Calculated properties

NbMoS4 [P-6m2], Ti substituting for Nb, 1 in 4 | PBE+D3(BJ) | lattice parameter a 3.222 Å | c lattice constant 11.95 Å | average distance from the dopant site to its 6 nearest neighbors 2.423 Å | relative change in volume per atom -0.165 %
theta-Al2O3, (100)-oriented surface, 5.8 Å film | PBE | valence band maximum below the vacuum level 7.0 eV
BaN2 [C2/c], (010) surface, 6.5 Å film | r²SCAN | DOS within ~0.2 eV of E_F 0.531 states/eV per atom
Nb1 Te4 W1 [P-6m2] | rev-vdW-DF2 | lattice parameter a 3.601 Å | c lattice constant 13.89 Å
Cd5Se4Te [Cm], Ag substituting for Cd (next to 4 Se), 1 in 15 | vdW-DF-cx (remark: doubtful: it includes the strain energy of another functional's geometry) | ΔE_sub 1.8 eV
AgCu3O2, (0001) film, about 12 Å thick (on the ordered crystal's own axes), with S for the outermost O | HSEsol | theoretical bandgap 2.1 eV
C2 Zr3 [R-3c], (0001)-oriented surface, 8.0 Å film | LDA | DOS within ~0.4 eV of E_F 0.893 states/eV per atom
Ni3 Sb2 Sn2 [C2/m] | PBEsol | mean atomic volume 18 A^3/atom